CCSD(T)-corrected RPA+rSE//r²SCAN+rVV10 run on RuCp2 adsorbed on β-Si3N4(0001) with 6.0 NH2 and 6.0 NH per nm², coverage 0.67 per nm², intact (remark: not checked against measurements; the cluster correction is less sure than usual) finished: adsorption energy (negative if bound) = -0.47 eV
r²SCAN+rVV10 run on organosilicate glass (SiCOH) with one methyl group to each Si (modelled as Si22C22O33H66), reaction Si-O + HCl → Si-Cl + H-O of one molecule with one Si-O bond, at one 1.61 Å bond picked as typical, with the attacked Si bonded to 3 O and 1 C, and the leaving O to 2 Si at an angle of 149° to the bond, in the product (remark: the glass is a bond-switching model) finished: distance from the attacked Si to the leaving O = 3.37 Å, distance from the attacked Si to the molecule's Cl = 2.05 Å, distance from the molecule's Cl to the transferred H = 3.20 Å, distance from the leaving O to the transferred H = 0.97 Å
r²SCAN+rVV10//rev-vdW-DF2 run on dissociation step *CF3CO → *CF3 + *CO on I/Rh(111) with 4.0 I atoms per nm² already on the surface, cell cross-section 1.01 nm^2 (remark: the same calculation in rev-vdW-DF2 missed its lab check on clean surfaces' barriers; the slab's lower magnetic state isn't used) finished: activation barrier from the adsorbed reactant = 1.49 eV, reverse activation barrier from the separately adsorbed products = 2.45 eV, energy of the transition state less that on the clean surface, both relative to the gas = 0.28 eV
B3LYP-D4/C-PCM with no outer waters run on [TeCl6]²⁻ dissolved in water, octahedral, S = 0 finished: highest harmonic wavenumber = 261 cm-1